DFT results

clean CoSi2(111) surface with Si–Co–Si trilayer termination, surface Co atom (bonded to 4 Si, and to N of the adsorbate; 0.7 Å above the adsorbate-free surface's top heavy atom) beside reacted N2O (split into N2 (on Co) and O (on Si)), coverage 0.91 per nm² by r²SCAN+rVV10 (remark: other products may be lower) -> distance from Co to its nearest bonded Si neighbour 2.26 Å, maximum bond distance r_max(Co–Si) 2.33 Å, bond length between surface Co and adsorbate N 1.80 Å